DFT results

Compound & Symmetry & Case & Functional & Result \\
\hline
Sn$_{2}$GeSi$_{5}$ & Amm2 & - & PET-MAD-S 1.6 (machine-learned potential) & lowest ω$_{opt}$(Γ) (< 0 if imaginary) 57.63 cm⁻¹ \\
ordered W₀.₅Mo₀.₅IrCo₂ & Amm2 & - & GGA-PBEsol & lowest ω$_{opt}$(Γ) (< 0 if imaginary) 100.2 cm⁻¹ \\
Na$_{2}$InBiCl$_{6}$ & R3 & - & PET-OMat-S (machine-learned potential) & lowest ω$_{opt}$(Γ) (< 0 if imaginary) 43.86 cm⁻¹ \\
Li$_{5}$PO & P4/mmm & - & GGA-PBEsol & lowest ω$_{opt}$(Γ) (< 0 if imaginary) 133.0 cm⁻¹ \\
Ag$_{2}$SnSbTe$_{4}$ & P2/m & - & PET-OMat-S (machine-learned potential) & lowest ω$_{opt}$(Γ) (< 0 if imaginary) 20.61 cm⁻¹ \\
InFe$_{5}$S$_{8}$ & C2/m & - & MACE-MPA-0 (machine-learned potential) & lowest ω$_{opt}$(Γ) (< 0 if imaginary) -83.36 cm⁻¹ \\
Au$_{3}$Cu$_{7}$ & C2/m & - & EAM (force field) & lowest ω$_{opt}$(Γ) (< 0 if imaginary) 42.94 cm⁻¹ \\
V2WSi6 & C222 & - & HSE & lowest ω$_{opt}$(Γ) (< 0 if imaginary) 170.6 cm⁻¹ \\
Sc$_{5}$Ga$_{3}$N$_{8}$ & P2/m & - & PET-OMat-S (machine-learned potential) & lowest ω$_{opt}$(Γ) (< 0 if imaginary) 101.6 cm⁻¹ \\
V$_{4}$GaPb & P4/mmm & - & PET-MAD-S 1.6 (machine-learned potential) & lowest ω$_{opt}$(Γ) (< 0 if imaginary) 90.29 cm⁻¹ \\
Li$_{7}$Nb$_{12}$S$_{24}$ & P$\bar{1}$ & - & GGA-PBEsol & lowest ω$_{opt}$(Γ) (< 0 if imaginary) 41.15 cm⁻¹ \\
YCu$_{3}$B$_{2}$ & P6/mmm & - & vdW-DF2 & lowest ω$_{opt}$(Γ) (< 0 if imaginary) 120.8 cm⁻¹ \\
MgCd$_{7}$S$_{5}$Se$_{3}$ & P3m1 & - & SevenNet-0 (machine-learned potential) & lowest ω$_{opt}$(Γ) (< 0 if imaginary) 18.14 cm⁻¹ \\
MgIr$_{2}$CoC & P4/mmm & - & GGA-PBEsol & lowest ω$_{opt}$(Γ) (< 0 if imaginary) 103.0 cm⁻¹ \\
Mg$_{4}$Sn$_{2}$S$_{3}$Se$_{3}$ & Cm & - & MACE-MPA-0 (machine-learned potential) & lowest ω$_{opt}$(Γ) (< 0 if imaginary) 31.46 cm⁻¹ \\
CaCuOSe & P4/nmm & - & SevenNet-0 (machine-learned potential) & lowest ω$_{opt}$(Γ) (< 0 if imaginary) -90.28 cm⁻¹ \\
Ti$_{3}$FeAl$_{4}$ & P4/mmm & - & MACE-MPA-0 (machine-learned potential) & lowest ω$_{opt}$(Γ) (< 0 if imaginary) 111.5 cm⁻¹ \\
beta-Mg$_{2}$Si & - & +2.4% strain along [111], no Poisson relaxation & PET-MAD-S 1.6 (machine-learned potential) & lowest ω$_{opt}$(Γ) (< 0 if imaginary) 251.2 cm⁻¹ \\
Mg$_{2}$AlTaO$_{6}$ & R3 & - & GGA-PBEsol & lowest ω$_{opt}$(Γ) (< 0 if imaginary) 197.1 cm⁻¹; average ε$_{∞}$ 3.996; long-wavelength refractive index n$_{∞}$ averaged over polarisation directions 1.999; birefringence Δn (n$_{e}$ − n$_{o}$) -0.007 \\
WMoAuAl$_{5}$ & Pmm2 & - & GGA-PBEsol & lowest ω$_{opt}$(Γ) (< 0 if imaginary) 80.03 cm⁻¹ \\
LaPd$_{4}$Ag & F$\bar{4}$3m & - & GGA-PBEsol & lowest ω$_{opt}$(Γ) (< 0 if imaginary) 61.26 cm⁻¹ \\
Sr$_{2}$Pd$_{3}$AgBi$_{4}$ & P$\bar{4}$m2 & - & GGA-PBEsol & lowest ω$_{opt}$(Γ) (< 0 if imaginary) -25.25 cm⁻¹ \\
Ag$_{2}$Cu$_{5}$ & R$\bar{3}$m & - & SevenNet-l3i5 (machine-learned potential) & lowest ω$_{opt}$(Γ) (< 0 if imaginary) 35.40 cm⁻¹ \\
Hf3Mn4Al & R-3m & - & GGA-PBEsol & lowest ω$_{opt}$(Γ) (< 0 if imaginary) 99.39 cm⁻¹ \\
C$_{26}$H$_{10}$F$_{4}$S$_{4}$ & P2$_{1}$/c & under 0.5 GPa & HSE06+D3(BJ) & lowest ω$_{opt}$(Γ) (< 0 if imaginary) 21.71 cm⁻¹ \\
Cu$_{2}$Ge$_{3}$Se$_{5}$ & R$\bar{3}$m & - & PET-MAD-S 1.6 (machine-learned potential) & lowest ω$_{opt}$(Γ) (< 0 if imaginary) -87.39 cm⁻¹ \\
C$_{2}$H$_{12}$F$_{6}$N$_{6}$Ti & C2/m & under 2 GPa & HSE06+D3(BJ) & lowest ω$_{opt}$(Γ) (< 0 if imaginary) 58.46 cm⁻¹ \\
ZrPdGe & P$\bar{6}$m2 & - & GGA-PBEsol & lowest ω$_{opt}$(Γ) (< 0 if imaginary) 99.50 cm⁻¹ \\
CaLaCuSSe$_{2}$ & Cmcm & - & PET-MAD-S 1.6 (machine-learned potential) & lowest ω$_{opt}$(Γ) (< 0 if imaginary) 60.40 cm⁻¹ \\
RhCo$_{4}$ & I4/m & - & PET-OMat-S (machine-learned potential) & lowest ω$_{opt}$(Γ) (< 0 if imaginary) 155.7 cm⁻¹ \\
TaTi$_{2}$ & Fd$\bar{3}$m & - & GGA-PBEsol & lowest ω$_{opt}$(Γ) (< 0 if imaginary) -54.20 cm⁻¹ \\
Ti$_{4}$AlC$_{2}$O & P$\bar{6}$m2 & - & HISS & lowest ω$_{opt}$(Γ) (< 0 if imaginary) 109.6 cm⁻¹ \\